Computed values

* Ge0.84375Si0.15625/Ge0.6875Si0.3125, (001) orientation, at the in-plane lattice constant of Si0.25Ge0.75: HSE06 + SOC conduction band offset E_c(Ge0.6875Si0.3125) − E_c(Ge0.84375Si0.15625) -0.136 eV, valence band offset E_v(Ge0.84375Si0.15625) − E_v(Ge0.6875Si0.3125) 0.138 eV, calculated band gap of Ge0.84375Si0.15625 0.899 eV, calculated band gap of Ge0.6875Si0.3125 0.902 eV
* β-Al1.25In0.25Ga0.5O3/β-Ga1.5Al0.5O3, (−201) orientation, at the in-plane lattice constant of β-Al1.25In0.25Ga0.5O3: a dielectric-dependent hybrid + SOC conduction band offset E_c(β-Ga1.5Al0.5O3) − E_c(β-Al1.25In0.25Ga0.5O3) -0.420 eV, calculated band gap of β-Al1.25In0.25Ga0.5O3 6.013 eV, calculated band gap of β-Ga1.5Al0.5O3 5.535 eV
* In0.0625Al0.875Ga0.0625N/Ga0.5625Al0.4375N, (0001) orientation, at the in-plane lattice constant of AlN: HSE06 + SOC conduction band offset E_c(Ga0.5625Al0.4375N) − E_c(In0.0625Al0.875Ga0.0625N) -0.342 eV, calculated band gap of In0.0625Al0.875Ga0.0625N 4.840 eV, calculated band gap of Ga0.5625Al0.4375N 4.265 eV
* ZnS0.0625Te0.9375/Hg0.3125Zn0.3125Cd0.375Se0.8125Te0.1875 on GaSb(001): HSE06 + SOC conduction band offset E_c(Hg0.3125Zn0.3125Cd0.375Se0.8125Te0.1875) − E_c(ZnS0.0625Te0.9375) -1.369 eV, valence band offset E_v(ZnS0.0625Te0.9375) − E_v(Hg0.3125Zn0.3125Cd0.375Se0.8125Te0.1875) 0.373 eV, calculated band gap of ZnS0.0625Te0.9375 1.864 eV, calculated band gap of Hg0.3125Zn0.3125Cd0.375Se0.8125Te0.1875 0.868 eV
* GaSb/Mg0.5625Cd0.4375Se, (110) orientation, at the in-plane lattice constant of GaSb: HSE06 + SOC (remark: this method failed a lab check: barrier for electrons) conduction band offset E_c(Mg0.5625Cd0.4375Se) − E_c(GaSb) -0.252 eV
* InAs0.5P0.3125Sb0.1875/InAs0.25P0.5Sb0.25, (001) orientation, at the in-plane lattice constant of GaSb: HSE06 + SOC conduction band offset E_c(InAs0.25P0.5Sb0.25) − E_c(InAs0.5P0.3125Sb0.1875) 0.100 eV, valence band offset E_v(InAs0.5P0.3125Sb0.1875) − E_v(InAs0.25P0.5Sb0.25) 0.024 eV, calculated band gap of InAs0.5P0.3125Sb0.1875 0.349 eV, calculated band gap of InAs0.25P0.5Sb0.25 0.474 eV
* SrTi0.25Sn0.75O3/Na0.5K0.5TaO3, (001) orientation, at the in-plane lattice constant of BaTiO3: a dielectric-dependent hybrid + SOC (remark: this method failed a lab check: barrier for electrons) conduction band offset E_c(Na0.5K0.5TaO3) − E_c(SrTi0.25Sn0.75O3) -1.162 eV
* BaGe0.5Ti0.5O3/Sr0.5Ba0.5TiO3, (001) orientation, at the in-plane lattice constant of BaGe0.5Ti0.5O3: a dielectric-dependent hybrid + SOC (remark: this method failed a lab check: barrier for electrons) conduction band offset E_c(Sr0.5Ba0.5TiO3) − E_c(BaGe0.5Ti0.5O3) -0.874 eV
* InAs/In0.4375Al0.5625As0.1875Sb0.8125, (110) orientation, at the in-plane lattice constant of GaSb: HSE06 + SOC conduction band offset E_c(In0.4375Al0.5625As0.1875Sb0.8125) − E_c(InAs) 1.270 eV, valence band offset E_v(InAs) − E_v(In0.4375Al0.5625As0.1875Sb0.8125) -0.426 eV, calculated band gap of InAs 0.253 eV, calculated band gap of In0.4375Al0.5625As0.1875Sb0.8125 1.098 eV
* Al0.625In0.375P/MgSe0.3125S0.6875, (110) orientation, at the in-plane lattice constant of Ge: HSE06 + SOC (remark: this method failed a lab check: barrier for electrons) conduction band offset E_c(MgSe0.3125S0.6875) − E_c(Al0.625In0.375P) 0.322 eV
* Zn0.5Cd0.5Te/Zn0.4375Mg0.5625Te on CdSe0.1875Te0.8125(001): HSE06 + SOC conduction band offset E_c(Zn0.4375Mg0.5625Te) − E_c(Zn0.5Cd0.5Te) 0.513 eV, valence band offset E_v(Zn0.5Cd0.5Te) − E_v(Zn0.4375Mg0.5625Te) 0.375 eV, calculated band gap of Zn0.5Cd0.5Te 1.418 eV, calculated band gap of Zn0.4375Mg0.5625Te 2.306 eV
* Zn0.375Hg0.625S/MgS, (001) orientation, at the in-plane lattice constant of Zn0.375Hg0.625S: HSE06 + SOC conduction band offset E_c(MgS) − E_c(Zn0.375Hg0.625S) 1.970 eV, valence band offset E_v(Zn0.375Hg0.625S) − E_v(MgS) 1.262 eV, calculated band gap of Zn0.375Hg0.625S 1.237 eV, calculated band gap of MgS 4.468 eV